r2SCAN + transition-state theory with a kT/h prefactor predicts that a Si dangling bond (backed by two N and one O) near the interface of SiO2 on Si3N4 (0.7 Å into the amorphous Si3N4 from interface 2, total charge +1, reaction: Si-H → bare Si + H on a nearby anion) (remark: one path at one site in one model; the reactants have a lower arrangement; not checked against measurements) has a log10 of the zero-point-corrected forward rate per second (at 125 °C) of -7.8 and a log10 of the zero-point-corrected forward rate per second (at 400 °C) of 0.9.